{"formula": "an isolated pair of neutral Ge and Kr atoms", "case": "lowest electronic state found, classical scattering by the repulsive part of the potential, by centre-of-mass energy", "xc": "scalar-relativistic CCSD(T)", "remark": "not checked against measurements", "momentum-transfer cross section at 100 eV [Å²]": 4.34, "momentum-transfer cross section at 300 eV [Å²]": 2.58, "momentum-transfer cross section at 1000 eV [Å²]": 1.41, "momentum-transfer cross section at 3000 eV [Å²]": 0.738}
{"formula": "Ti impurity at the hcp Ru (10-11)[1-210] symmetric tilt GB", "case": "substitutional at Ru site, 7.6 solute atoms/nm²", "xc": "LAK + Landauer transport", "remark": "the same calculation in r2SCAN missed its lab check on pure metals' clean boundaries; may not be converged", "excess specific resistance relative to the clean boundary [fΩ m²]": 0.469, "resistance-area product [fΩ m²]": 0.757, "mean reflection coefficient for electrons [%]": 55.2, "Landauer–Büttiker conductance per unit area [×10¹⁵ S/m²]": 0.7294}